Computed values

| crystal | symmetry | functional | remark | formation energy per atom [eV atom⁻¹] | measured |
|---|---|---|---|---|---|
| KAuO | P63/mmc, hexagonal | SevenNet-0 (machine-learned potential) | - | -0.45 | - |
| HfZr2GeO8 | P2/m, monoclinic | MACE-MPA-0+D3(BJ) (machine-learned potential) | - | -3.13 | - |
| Ti2CdPb | Pmmm | r2SCAN+rVV10 | - | -0.03 | - |
| In2Te3 | C2/m, monoclinic | r2SCAN+D3(BJ)-ATM | doubtful: it includes the strain energy of another functional's geometry | -0.30 | In2Te3 (F-43m): formation enthalpy = -47.4 kcal/mol (298 K, combustion calorimetry) |
| Mg2GeSiN4 | Pc, monoclinic | r²SCAN | doubtful: it includes the strain energy of another functional's geometry | -1.09 | - |
| In4Al2N3Sb3 | P3m1, trigonal | PET-OMat-S (machine-learned potential) | - | 0.14 | - |
| GeBi2SeTe3 | R3m, rhombohedral | rVV10 | doubtful: it includes the strain energy of another functional's geometry | -0.02 | - |
| HfSi2 | P6/mmm, hexagonal | r²SCAN | doubtful: it includes the strain energy of another functional's geometry | -0.13 | - |
| ErNiSi | Pnma, orthorhombic | GGA-PBE | - | -0.84 | - |
| CuGe2Pb3O6 | P4mm | rev-vdW-DF2 | - | -1.08 | - |
| La2TiFeO6 | P4/mmm, tetragonal | GGA-PBEsol | doubtful: it includes the strain energy of another functional's geometry | -2.92 | - |
| Ta2Si4C3Ge3 | P3m1, trigonal | LDA | doubtful: it includes the strain energy of another functional's geometry | 0.15 | - |
| HgGa2S4 | Ama2, orthorhombic | r²SCAN | - | -0.62 | - |
| ScYAl2O6 | P4/mmm | MACE-MPA-0 (machine-learned potential) | - | -3.17 | - |
| Sr2HfSnO6 | I4/m, tetragonal | r²SCAN | doubtful: it includes the strain energy of another functional's geometry | -3.14 | - |
| ordered BiI0.5Br0.5 | Cm, monoclinic | PBE+D3(BJ) | - | -0.56 | - |
| cubic TaC | - | AM05 | - | -0.71 | formation enthalpy = -143.6 kJ/mol (298 K) |
| Mg2FeNi3O8 | R-3m, rhombohedral | PBE+U | - | -1.71 | - |
| La2YLuO6 | P3m1, trigonal | SevenNet-l3i5 (machine-learned potential) | - | -3.44 | - |
| Fe3AlGe | Pm-3m, cubic | GGA-PBEsol | - | 0.80 | - |
| Nb4Te3 | R-3m | LAK | doubtful: it includes the strain energy of another functional's geometry | 0.23 | - |
| ordered Ge0.625Si0.375 | P3m1, trigonal | LAK | doubtful: it includes the strain energy of another functional's geometry | 0.04 | - |
| Li2CaSi2O6 | R-3, rhombohedral | LDA | doubtful: it includes the strain energy of another functional's geometry | -2.72 | - |
| Zr2P3I3 | Pm, monoclinic | PET-OMat-S (machine-learned potential) | doubtful: it includes the strain energy of another functional's geometry | -0.52 | - |
| Hf2Al3C4 | P63/mmc, hexagonal | GGA-PBE | - | -0.54 | - |
| Hf2SnSiO8 | I-4m2, tetragonal | LAK | doubtful: it includes the strain energy of another functional's geometry | -3.09 | - |
| ZrVMo2 | P2/m, monoclinic | SevenNet-l3i5 (machine-learned potential) | - | 0.08 | - |
| NbWS4 | Cm | rev-vdW-DF2 | - | -1.09 | - |
| LaTiSO6 | P312, trigonal | MACE-MPA-0 (machine-learned potential) | - | -2.38 | - |
| ZnCd5Te6 | P31m | PET-MAD-S 1.6 (machine-learned potential) | - | -0.58 | - |
| BaSiN2 | R3m, rhombohedral | LDA | doubtful: it includes the strain energy of another functional's geometry | -0.56 | - |
| HgZrNSb | P3m1 | GGA-PBEsol | doubtful: it includes the strain energy of another functional's geometry | 0.19 | - |